{"formula": "LiAgIn2Se3S", "sg": "P1", "xc": "HSE12s", "computed band gap [eV]": 2.0}
{"formula": "Hf2V2W3", "sg": "R-3m", "xc": "r2SCAN", "resistivity ρ at 300 K [μΩ-cm]": 38}
{"formula": "TaRu2Al", "sg": "Fm-3m", "case": "at the lattice parameters of TaCo2Al", "xc": "BLYP", "near-Fermi-level density of states (DOS, window half-width ≈ 0.2 eV) [states/eV per atom]": 0.046}
{"formula": "K2YO6Cl", "sg": "Fm-3m", "xc": "PBEsol", "softest optical mode frequency at q = 0 (negative if unstable) [cm^-1]": 164.0, "Δn (n_e − n_o)": 0.000}
{"formula": "Y3AlO", "sg": "Pm-3m", "xc": "r2SCAN", "lattice parameter a [Å]": 4.719, "ρ [g/cm3]": 4.892, "mean distance to the closest neighbouring atom [Å]": 2.555}
{"formula": "Cs2TlVSe4", "sg": "I-42m", "xc": "PBEsol", "mean atomic volume [Å³ per atom]": 34}
{"formula": "CsCuSe", "sg": "Cmcm", "case": "+1.2% uniaxial strain parallel to [100]", "xc": "PBEsol", "ε(0)": 8}
{"formula": "CdAl4As4S", "sg": "R3m", "xc": "r2SCAN", "remark": "without LO-TO splitting", "highest-frequency Γ mode without LO–TO splitting [cm^-1]": 457}
{"formula": "MgLa2SiO6", "sg": "I4/m", "case": "+2.4% isotropic strain within the (001) plane", "xc": "HSE06", "computed min. direct gap [eV]": 5.268, "ΔE vs. the undeformed cell [meV/atom]": 12.76, "mean biaxial stress (tension positive) [GPa]": 7.624}
{"formula": "PtCo4Pd", "sg": "P2/m", "case": "at the lattice parameters of MnCo4Pd", "xc": "PBEsol", "computed band gap [eV]": 0.0}
{"formula": "HfPdZn2", "sg": "P4/mmm", "xc": "rev-vdW-DF2", "near-Fermi-level density of states (DOS, window half-width ≈ 0.2 eV) [states/eV per atom]": 0.582, "average band velocity magnitude at E_F [10⁵ m/s]": 5.435}
{"formula": "Na2SrCdCl6", "sg": "Fm-3m", "xc": "HSE06", "computed band gap [eV]": 5.0}